| crystal | symmetry | method | density-of-states mass of the electrons [mₑ] | density-of-states mass of the holes [mₑ] | electrons' least distance to the next band, among the states near their edge [eV] | electron mass in the lightest direction [mₑ] | electron mass in the heaviest direction [mₑ] | distance from the electrons' edge to the other spin's [eV] |
|---|---|---|---|---|---|---|---|---|
| Ca3Al2O6 | I4/mmm | r2SCAN meta-GGA | 0.79 | 2.17 | 1.04 | 0.62 | 1.43 | 0.00 |